First-principles data

## amorphous InGaZnO4 generated with a cooling rate of 3 K/ps, Ga atom (neighbours O at 1.80, 1.81 and 1.88 Å; nearest metal In at 2.93 Å; 1.71 Å from the defect) with the most spin in its sphere at an O vacancy (charge +1; the missing O was bonded to 2 In and 1 Ga; nearest metals Ga at 1.7 Å, In at 1.9 Å, In at 2.4 Å, Zn at 3.2 Å and Zn at 3.3 Å)
LAK on r2SCAN geometries results
remark: a learned potential made the glass; this form is never the stable one in HSE06
s-channel spin population in the atom's projector augmented-wave sphere: 0.062 electrons
atomic p spin population (PAW sphere): 0.098 electrons
local d spin magnetization in the PAW sphere: 0.013 electrons